Calculated properties

hexagonal NiS (11$\bar{2}$0) surface, film thickness 3.4 Å by PBEsol -> surface energy 0.3 J m⁻²
WC-type MoP (11$\bar{2}$0) surface, film thickness 9.6 Å by PBEsol -> surface energy 2.7 J m⁻²
HfO2, (100) film, about 8 Å thick by HSE06@PBE -> calculated energy band gap 5.9 eV
ordered Sn$_{0.5}$Si$_{0.5}$O$_2$ (100) surface (space group I$\bar{4}$, no. 82), film thickness 13.1 Å by LDA -> ionisation energy 8.5 eV
indium gallium arsenide (In$_2$GaAs$_3$) (space group Imm2, no. 44) by PBEsol -> mean atomic volume 26 Å3/atom
Sn$_3$SeTe$_2$ (11$\bar{2}$0) surface (space group P$\bar{3}$m1, no. 164), film thickness 4.5 Å by PET-OMAD-S (machine-learned potential) -> surface energy 0.2 J m⁻²
iron sulfide (FeS), 2D sheet by WC -> mean density of states in a window of roughly ±0.4 eV centred on E$_F$ 0.577 states/eV per atom
Sn$_2$ZrSiO$_8$ (space group Cm, no. 8) by PBE -> theoretical density 2.479 g/cm3, avg. NN distance r$_{NN}$ 1.811 Å, unit cell dimension a 14.20 Å, b-axis lattice constant 6.024 Å, lattice constant c 10.36 Å, ∠(a, c) of the conventional cell 132.9 degrees
B20 CoGe by PBEsol -> mean atomic volume 12 Å3/atom
tantalum nitride (TaN) (space group P$\bar{6}$m2, no. 187), neutral boron in an interstitial position ($\mathrm{B_{i}}$), 36-atom simulation cell, -2.4% equibiaxial strain parallel to (0001) by PBEsol -> mean density of states in a window of roughly ±0.4 eV centred on E$_F$ 0.202 states/eV per atom
marcasite FeTe2 (space group Pnnm), (010) surface, 9.2 Å film by PBEsol (remark: doubtful) -> surface energy 1.1 J m⁻²
ordered In$_{0.4}$Ga$_{0.6}$N (space group R3m, no. 160), neutral missing nitrogen atom ($\mathrm{v_{N}}$) (site 1 of 5), 30-atom cell, chemical potentials of the pure elements by PBEsol -> E$_f$ 1.2 eV